{"compound": "ScGaAl2N4", "space_group": "C2/m, No. 12", "method": "HSE06", "calculated band gap [eV]": 3.12}
{"compound": "Sn4Cd4SeSTe6", "space_group": "P-1, No. 2", "system": "same cell size and shape as Sn4Ge4SeSTe6", "method": "WC", "calculated band gap [eV]": 0.00}